r²SCAN predicts that the Ti_{Hf}–H_{i} center in o-HfO2 in Pca21, No. 29 (charge 0, C1 symmetry, atom: the defect's H, with 1 O, 1 Ti and 1 Hf as neighbours) has a H...O separation to the closest acceptor toward which the O-H bond is directed of 2.07 Å, an oxygen–oxygen distance from the donor to the closest acceptor that its O–H bond points towards of 2.75 Å and a donor–hydrogen–acceptor angle for O–H and the nearest acceptor it faces (O) of 125 °.

ωB97M-V//ωB97X-D3(BJ) gives the gas-phase dissociation SbCl2(OtBu)⁻ → SbCl2 + OtBu⁻ (remark: not checked against measurements) a dissociation energy at 0 K of 2.88 eV.

r2SCAN + T-matrix and Boltzmann transport gives the point defect Zn_{i} in BN in F-43m, No. 216 (neutral, 1e20 defects/cm³) (remark: this method missed its lab check) a LTC at 300 K with a 20 nm boundary MFP of 47.0 W/m·K, a LTC at 300 K with a 100 nm boundary MFP of 93.0 W/m·K and a LTC at 300 K with a 1000 nm boundary MFP of 136 W/m·K.

r²SCAN predicts that c-Si (Fd-3m) at a substitutional V doping level of 3.9×10²⁰ cm⁻³ (atomic fraction 0.781%) (periodic array of neutral dopants, at the undoped r2SCAN lattice, no spin-orbit coupling) (remark: not checked against measurements; its carriers are neither clearly free nor bound) has a magnetic moment per dopant atom of 2.64 Bohr magnetons, a local magnetization on V of 2.06 Bohr magnetons and a magnetic moment μ_NN on the neighbors of V of -0.08 Bohr magnetons.

r²SCAN predicts that a Ga atom (bonded to 5 O; 3.46 Å from the defect) at an O vacancy (charge +2; the missing O was bonded to 2 Ga and 1 Zn; nearest metals Ga at 1.9 Å, Ga at 2.1 Å, Zn at 2.5 Å, Ga at 3.4 Å and Ga at 3.5 Å) in amorphous Ga-Zn oxide (Ga:Zn = 2:1) (remark: such values missed their lab check; a learned potential made the glass) has a nuclear quadrupole coupling constant C_Q of ⁷¹Ga of 7.2 MHz and an EFG asymmetry parameter η of 0.53.

PBE0-D3(BJ) on r2SCAN+rVV10 geometries gives one triplet O2 molecule in Ta2O5 with an amorphous structure (at one cell's bottleneck, centred 2.19 Å from the nearest atom of the undisturbed glass, closest contact O to O 2.29 Å) (remark: not checked against measurements; a learned potential made the glass; bonds of the glass change; the search can miss sites where the gas takes an electron or reacts; the gas only turns or shifts at the saddle; the top is approximate, as no saddle converged) a permeation energy barrier ΔE_perm (top of the easiest pathway through the glass, with the free gas as zero) of 2.32 eV and an E_TS − E_min for diffusion (TS: highest point of the easiest path through the glass, min: lowest-energy site) of 2.09 eV.

rev-vdW-DF2 predicts that outward diffusion of N at the Al-terminated Al3Ta(110) surface (1.4 N atoms/nm², from its most stable site 2.15 to 5 Å deep to that up to 2.15 Å deep) (remark: not checked against measurements) has an overall ΔE‡ (no ZPE correction) of 1.06 eV, a zero-point energy (ZPE) contribution to the activation barrier of -0.01 eV and an attempt frequency ν_0 (T = 300 °C) of 7.2e+12 s⁻¹.

r2SCAN+rVV10 predicts that a shorted capacitor of polar (Pca21) ZrO2 (001) between Pt(110) electrodes (8 cation planes thick, fcc Pt strained to fit the film, abrupt single-domain model, polarization counted from cubic fluorite, polarized from bottom to top, with one O moved from the film's outermost layer into the electrode at the bottom interface, one per 80 Å², neutral cell) (remark: not checked against measurements; the electrode is strained by up to 5.3%; an electrode reconstructed; the defect may be spread over several sites) has a ΔN_e (Bader, defect to bottom electrode's own atoms) of 0.06, a number of electrons accepted from the defect by the atoms of the top electrode itself, from Bader charge analysis of -0.01, a Bader partial charge of the migrated O of -0.80 e and a depth of the moved O beyond the electrode's interfacial metal plane of 1.36 Å.

PBEsol gives the band of the antisymmetric N-C stretch of CH3 bonded to N (one mode per cell) at the reacting site after the step SiMe3(NMe2) → SiMe3* + NMe2* on InP(110) (bare) (1.5 nm² cell) (remark: not checked against measurements; the product may have lower forms; rough, from few k-points) an in-plane infrared intensity I_x + I_y per cell of 42 km/mol.

r²SCAN predicts that a Zn atom (bonded to 5 O; 3.53 Å from the defect) at an O vacancy holding one H (charge +1; as H on metal; the missing O was bonded to 2 In and 2 Zn; nearest metals Zn at 1.9 Å, In at 2.0 Å, Zn at 2.3 Å, In at 2.4 Å and Ga at 3.4 Å) in amorphous InGaZnO4 quenched at 3 K/ps (remark: not checked against measurements; a learned potential made the glass; without the cell's charged background, about 0.2 eV higher per unit of positive charge; with the core hole its sign may differ) has a Zn 1s BE shift (initial state only) vs. mean Zn BE of the defect-free film of 0.13 eV and an initial-state contribution to the Zn 1s binding energy shift, referenced to the same atom with no defect present of 0.28 eV.

rev-vdW-DF2 predicts that the reaction Rh(EtCp)(cod)* → Rh(cod)* + (EtCp)* on Rh(100) (cod: 1,5-cyclooctadiene) (remark: this method missed its lab check; an adsorbed state has a lower form, perhaps behind a barrier; only an estimate, as no saddle converged) has an energy barrier for the surface reaction from the adsorbed initial state of 0.37 eV.

LC-ωPBE-D3(BJ)/SMD//B3LYP-D4 gives acid hydrolysis of the Al–As bond in the AlAs cluster model Al(OH)2(H2O)-AsH2 by aqueous H3O⁺ (3 further explicit waters, etchant at 1 mol/L, hydrolysis) (remark: this method missed its lab check; includes the metal's uptake of water; the metal may hold too few waters) a relative Gibbs energy of the pre-reactive complex (25 °C, separated reactants as zero) of -12.4 kJ mol⁻¹, a ΔG(TS) relative to separated reactants (Al–As bond breaking, H transfer, 25 °C) of 39.5 kJ mol⁻¹ and a Gibbs free energy of the product complex relative to the separated reactants at 25 °C of -72.6 kJ mol⁻¹.

DD-PBE0 on HSE06 geometries predicts that the C_{O}–Sn_{Ga} center in β-Ga2O3 in C2/m, No. 12 (charge 0, spin 1/2, on the Ga site with 6 O at a mean 2.00 Å and the O site with 3 Ga at a mean 1.87 Å, about Cs symmetry, nucleus: Sn with 1 C at 2.01 Å and 5 O at 2.05 to 2.18 Å, part of the defect, 2.01 Å from the atom with the most spin) (remark: this charge is never the stable one; the isotropic part lacks core polarization) has an a_iso(¹¹⁹Sn) of 701 MHz and an A_dip(¹¹⁹Sn) (A∥ = A_iso + 2A_dip) of -21.4 MHz.

RPBE//r2SCAN+rVV10 predicts that the etch step *TaOF + *F → TaOF2(g) (the Ta is an adatom, and takes F from the terrace) on Ta(110) with its terrace covered by 0.8 F per nm² (1.23 nm² cell) (remark: not checked against measurements; its electronic state is in doubt; the product is barely a minimum) has a reaction energy with the products still adsorbed of 0.68 eV.

optB88-vdW//rev-vdW-DF2 gives the reaction Co(acac)2* → Co(acac)* + acac* on Si-terminated CoSi2(111) precovered with 16.1 Si per nm² (1.49 nm² cell, acac: acetylacetonate) (remark: the same calculation in rev-vdW-DF2 missed its lab check on clean surfaces' barriers; the barrier may be too high, as the path starts above the reactants' lowest state; the program warned about an electronic state) an energy barrier for the surface reaction from the adsorbed initial state of 0.96 eV, a TS energy vs. gas-phase reactant of -1.21 eV and an E_TS(covered) − E_TS(clean), both relative to the gas phase of 0.13 eV.

PBEsol on r2SCAN geometries predicts that the neutral point defect V_{Ru} in Ru2Al3 in I4/mmm, No. 139 (remark: not checked against measurements) has a formation energy referenced to bulk Ru of 2.42 eV.

LAK + defect scattering theory gives interstitial N next to a vacancy of Al in IrAl in Pm-3m (remark: not checked against measurements; only metastable, as the same atoms are lower as a pair) a specific residual resistivity (dilute limit) of 41.3 μΩ cm per at.%.

rev-vdW-DF2 gives F migration at Mo(111) (toward the bulk) (1.9 F atoms/nm², from its most stable site up to 2.15 Å deep to that 2.15 to 4.3 Å deep) (remark: not checked against measurements) an overall ΔE‡ (no ZPE correction) of 0.75 eV, a zero-point energy (ZPE) contribution to the activation barrier of 0.01 eV and an attempt frequency ν_0 (T = 300 °C) of 2.5e+12 s⁻¹.

PBEsol on r2SCAN geometries predicts that Hf diffusion by exchange with a vacancy in TaSi2 in P6222, No. 180 (on Ta's site, paired with a vacancy of Ta) (remark: not checked against measurements) has a solute–vacancy binding energy (positive = attractive) of 0.10 eV.

DD-PBE0 on HSE06 geometries predicts that the Fe_{Ga}–Ge_{Ga} center in wurtzite GaN in P63mc, No. 186 (charge +1, spin 5/2, about Cs symmetry, nucleus: Ge with 4 N at 1.88 Å, part of the defect, 3.2 Å from the atom with the most spin) (remark: the isotropic part lacks core polarization) has an isotropic ⁷³Ge hyperfine constant of -1.09 MHz and a uniaxial part (A∥ − A_iso)/2 of the Ge-73 hyperfine tensor of -0.14 MHz.

LAK ΔSCF on r2SCAN geometries gives an In atom (neighbours O at 2.10, 2.14, 2.14 and 2.21 Å; H at 1.80 Å; nearest metal In at 3.32 Å; 1.8 Å from the defect) at an O vacancy with one H 3.1 Å away (charge -1; as H on metal; the missing O was bonded to 4 In; the metals nearest to the vacant site are In at 1.7 Å, In at 1.9 Å, In at 2.2 Å, In at 3.1 Å and In at 3.7 Å) in amorphous indium gallium zinc oxide with an atomic ratio of In:Ga:Zn = 10:1:1 (remark: not checked against measurements; a learned potential made the glass; it may ionize in a larger cell; metals trap two of the electrons, and in HSE06 such forms are almost never as stable as charge +1; without the cell's charged background, about 0.2 eV higher per unit of positive charge) an In 3d BE shift vs. mean In BE of the defect-free film of 0.15 eV.

r²SCAN gives WC in P-6m2, No. 187 (WC-type structure, in compression along [10-10], other stresses relaxed) (remark: past the first instability in r2SCAN) a lowest phonon frequency at 16% compressive strain (small-supercell wavevectors, translational modes excluded, negative if imaginary) of 4.50 THz.

PBEsol ΔSCF on r2SCAN+rVV10 geometries gives a Nb atom (in Cl3Nb; bonded to 3 Cl, and to 4 Si and 4 Ni of the surface) of reacted NbCl5 (split into Cl3Nb (on Ni and Si), Cl (on Si) and Cl (on Ni and Si)) on pristine NiSi(010) in the Pnma setting with b as the smallest lattice parameter (coverage 0.89 per nm²) (remark: not checked against measurements; the thin slab distorts; the surface is metastable, as it has a lower form; other products may be lower; less sure for a transition metal in a compound) a Nb 3d5/2 BE shift from Nb with 5 bonded Cl neighbors in NbCl5 vapor (WF of the adsorbate-free surface added) of -5.97 eV.

r²SCAN gives the recoil ejection of Cu from the surface of clean Cu(100) (kick 50° from the outward normal at a random open azimuth to the Cu atom, which has 8 Cu-Cu bonds to the surface and is outermost, 1.01 nm² cell at 0 K) an average Cu-Cu bond length to the surface before the kick of 2.50 Å, a Bader charge on the kicked Cu atom before the kick of -0.02 e and an avg. Bader charge (bonded Cu neighbors, pre-kick) of 0.00 e.

r²SCAN predicts that Sn in I41/amd, No. 141 (white-tin-type structure, in tension along [001], other stresses relaxed) (remark: past the first instability in r2SCAN) has an ε_trans (⊥ load, ⊥ [100]) at ε_axial = +5% of -1.2 %, an ε_trans (⊥ load, ⊥ [100]) at ε_axial = +7.5% of -1.9 %, an ε_trans (⊥ load, ⊥ [100]) at ε_axial = +10% of -2.4 %, an ε_trans (⊥ load, ⊥ [100]) at ε_axial = +12.5% of -2.9 %, an ε_trans (⊥ load, ⊥ [100]) at ε_axial = +15% of -3.5 % and an ε_trans (⊥ load, ⊥ [100]) at ε_axial = +17.5% of -4.0 %.

r2SCAN+rVV10 gives a freestanding (100)-oriented tetragonal Hf0.5Zr0.5O2 (P42/nmc) thin film with a thickness of 8 cation layers (indexed on a 3.6 × 3.6 × 5.2 Å cell, Hf and Zr in alternate planes, with 2 × (O replaced by 2 F) on each face per 37 Å² cell) (remark: not checked against measurements; the bare film is only metastable; it may have no barrier to the lower form; only metastable) a reaction energy relative to the bare film per O replaced by 2 F, consuming HF and releasing H2O (negative if favorable) of -2.535 eV and a Δ(E_vac − E_VBM) relative to the bare film (bulk VBM, mean of the two faces) of 2.68 eV.

optB88-vdW//rev-vdW-DF2 predicts that Ni(CH2CHCH2)Cp adsorbed on Si-terminated NiSi2(111) precovered with 7.8 Cl per nm² (1.15 nm² cell) (remark: the same calculation in rev-vdW-DF2 missed its lab check on clean surfaces) has an E_f vs. gas-phase Ni(CH2CHCH2)Cp of -0.84 eV.

RPBE//rev-vdW-DF2 gives the surface step (CH3)2NNH2* → N(CH3)2* + NH2* on Ru (0001) precovered by 1.9 (Cp) per nm² (1.59 nm² cell) (remark: any barrier to entering the layer is left out) a TS energy vs. gas-phase reactant of 0.65 eV.

HSE06 predicts that nitrogen vacancy (V_N) in the vicinity of the HfO2/GaN(0001) interface (0.9 Å into the GaN from interface 2, the N face, (000-1), of GaN against HfO2, at a site bonded to 3 Ga + 1 Hf) (remark: one site in one model) has a net spin polarization N↑ − N↓ in charge state -2 of 1 Bohr magnetons, a shortest Ga-Hf distance across the vacancy in charge state -2 of 2.77 Å and a largest Hirshfeld-projected spin on any one atom, an Hf atom, charge state -2 of 0.27 Bohr magnetons.

r2SCAN with half a core hole gives an O atom (neighbours Zn at 1.93 Å (which has 4 O), Zn at 1.99 Å (4 O), Zn at 2.00 Å (4 O), Zn at 2.05 Å (4 O)) in amorphous indium gallium zinc oxide with an atomic ratio of In:Ga:Zn = 1:1:4 (defect-free, quenched sample 6, 1 eV broadening, energy scale calibrated to ZnO's measured peak) (remark: not checked against measurements; a learned potential made the glass) a cross section at the 1st of 2 maxima in the O K-edge NEXAFS spectrum of 1.34 Mb and an O K-edge absorption cross section at the 2nd of 2 peaks of 0.54 Mb.

ωB97M-V/SMD//B3LYP-D4 gives the first-order saddle point in the aqueous H3O⁺ acid hydrolysis of the W-O bond of the WO2(OH)-OWO2OH cluster modelling WO3 (1 further explicit water, etchant at 1 mol/L, hydrolysis; at this point: W-O breaks) a Wiberg bond order between the central W and the leaving O of 0.10, an IAO partial charge of the central W of 2.14 e and an IAO atomic charge on the departing O atom of -0.67 e.

HSE06 ΔSCF on r2SCAN+rVV10 geometries gives an N atom (in C16H41N4Nb; bonded to H, 2 C and Nb; donating an H bond to O; N-C 1.48 to 1.50 Å, N-Nb 2.29 Å) of reacted Nb(NtBu)(NEt2)3 (turned into C16H41N4Nb (with H2 from the slab, on O)) on α-cristobalite SiO2(101) surface with 4.9 single silanol groups per nm² (coverage 0.61 per nm²) (remark: not checked against measurements; other products may be lower) a core-level N 1s binding-energy shift (relative to N bonded to 2 C and Nb in gaseous Nb(NtBu)(NEt2)3, a mean over 3 such atoms) of 2.17 eV.